Q: What does r2SCAN give for bismuth iridate pyrochlore?
A: The volume is 13 Å³ per atom.